DFT results

| Crystal | Space group | Method | Compression modulus [GPa] |
|---|---|---|---|
| ScHSe | P-6m2 | r2SCAN | 99 |